Crystal; Space group; Case; Functional; Remark; Result
YCoSi; P4/nmm; Sc substituting for Y, 1 in 8; DFT-r2SCAN; doubtful: the cells may be in different spin or electronic states, so their differences needn't come from the stated change; "unit-cell edge length c 6.803 angstrom; relative change in mean atomic volume -2.646 %"
ScBi2S4Cl; C2/m; I dopant on a S site (next to 1 Bi and 2 Sc), 1 out of 12; DFT-r2SCAN; doubtful; unit-cell edge length c 8.910 angstrom
ZrW2O8; C2/m; -; DFT-PBEsol; doubtful; "unit-cell edge length c 6.518 angstrom; cell angle beta (conventional cell) 100.7 °"
HP-Bi2O3; P31c; Pd substituting for Bi (5-fold site), 12.5% Pd; DFT-r2SCAN; -; "unit-cell edge length c 6.036 angstrom; average bond length at the dopant site (5 nearest neighbors) 2.074 angstrom; relative change in mean atomic volume -2.185 %"
Ag2ZnCl4; I-4; Au substituting for Zn, 1 in 5; DFT-r2SCAN; -; "unit-cell edge length c 11.19 angstrom; average bond length at the dopant site (4 nearest neighbors) 2.549 angstrom; relative change in mean atomic volume -1.268 %"
Ruddlesden-Popper Ba2ZrO4; I4/mmm; P dopant on an O site (next to 2 Zr), 1 out of 20; DFT-HSE06; -; "unit-cell edge length c 13.40 angstrom; average bond length at the dopant site (2 nearest neighbors) 2.512 angstrom; relative change in mean atomic volume 5.171 %"
ZrTaNi2Ge4; P4mm; -; DFT-r2SCAN; doubtful: a missing or small moment may come from starting with too little spin, or none; unit-cell edge length c 8.897 angstrom
CuBS2; I-42d; As substituting for Cu, 25% As; DFT-PBEsol; -; "unit-cell edge length c 8.675 angstrom; average bond length at the dopant site (4 nearest neighbors) 2.435 angstrom; relative change in mean atomic volume 4.761 %"
Ti4O5; I4/m; S dopant on an O site (5-fold site), 1 out of 20; DFT-r2SCAN; -; "unit-cell edge length c 4.164 angstrom; average bond length at the dopant site (5 nearest neighbors) 2.314 angstrom; relative change in mean atomic volume 2.519 %"
CdI2-type nickel dioxide; -; Na dopant on a Ni site, 1 out of 9; r2SCAN+D3(BJ); doubtful; unit-cell edge length c 4.065 angstrom
T′-lanthanum cuprate; I4/mmm; Br dopant on an O site (4-fold site), dopant: Br, 25%; DFT-PBEsol; doubtful; unit-cell edge length c 14.81 angstrom
HgSb2; P-3m1; Bi substituting for Sb, 16.7% Bi; DFT-r2SCAN; doubtful; unit-cell edge length c 5.684 angstrom